{"compound": "wurtzite AlN", "space_group": "P63mc, no. 186", "system": "N–Sc defect pair (N_i–Sc_Al), charge +1, spin 1, about Cs symmetry, nucleus: Al with 4 N at 1.83 to 1.86 Å, 1.83 Å from the atom with the most spin", "method": "PBEsol on HSE06 geometries", "remark": "the isotropic part lacks core polarization", "isotropic hyperfine parameter a for ²⁷Al [MHz]": 13.9, "²⁷Al dipolar hyperfine coupling b (A_∥ = a_iso + 2b) [MHz]": 4.57}